Computed values

The phosphorus vacancy adjacent to tin replacing indium (VP–SnIn) in cubic InP (#216) (global-minimum configuration found for each charge state) was studied in DD-r2SCAN, where its lowest eigenvalue of the elastic dipole tensor in charge state +2, with the Fermi level at the VBM (positive for lattice expansion) equals 2.7 eV, its second-largest principal value of the elastic dipole tensor Pij at q = +2 with the Fermi level at the valence band edge (positive sign for expansion) equals 3.0 eV and its P1 in the +2 charge state for EF = Ev (elastic dipole principal values ordered P1 ≥ P2 ≥ P3, positive for dilatation of the crystal) equals 3.0 eV.